DFT results

| Crystal | Case | Method | Remark | Result |
|---|---|---|---|---|
| non-crystalline In-Ga oxide of metal composition In:Ga = 1:5 | O atom (bonded to 3 Ga; 3.69 Å from the defect) at an O vacancy (charge 0; the missing O was bonded to 1 In and 2 Ga; nearest metals Ga at 1.3 Å, Ga at 1.8 Å, In at 2.4 Å, Ga at 3.3 Å and Ga at 3.6 Å) | HSE06 on r2SCAN geometries | such values missed their lab check; a learned potential made the glass | quadrupole coupling C_Q of ¹⁷O 5.44 MHz |
| amorphous In-Zn oxide (In:Zn = 1:1) | O atom (bonded to 2 In and 2 Zn; 3.41 Å from the defect) at an O vacancy holding one H (charge +1; as H on metal; the missing O was bonded to 1 In and 2 Zn; nearest metals Zn at 1.7 Å, Zn at 1.9 Å, In at 2.2 Å, Zn at 3.3 Å and Zn at 3.5 Å) | r²SCAN | such values missed their lab check; a learned potential made the glass | quadrupole coupling C_Q of ¹⁷O 2.34 MHz; field-gradient asymmetry η 0.25 |
| glassy Ga2O3 | O atom (bonded to 3 Ga; 3.51 Å from the defect) at an O vacancy holding one H (charge -1; as H on metal; the missing O was bonded to 3 Ga; nearest metals Ga at 1.4 Å, Ga at 1.5 Å, Ga at 2.6 Å, Ga at 2.8 Å and Ga at 3.4 Å) | LAK on r2SCAN geometries | such values missed their lab check; a learned potential made the glass; the structure isn't a minimum in HSE06; metals trap two of the electrons | quadrupole coupling C_Q of ¹⁷O 5.48 MHz |
| amorphous oxide with a metal composition of In:Ga:Zn = 2:3:1 | O atom (bonded to 3 Ga; to 3 Ga and 1 Zn without the defect; 2.23 Å from the defect) at an O vacancy (charge 0; the missing O was bonded to 3 In and 1 Ga; nearest metals In at 1.7 Å, In at 2.3 Å, Ga at 2.5 Å, Ga at 2.8 Å and In at 2.8 Å) | LAK on r2SCAN geometries | such values missed their lab check; a learned potential made the glass; the sign means little, as η is near 1 | quadrupole coupling C_Q of ¹⁷O -4.84 MHz |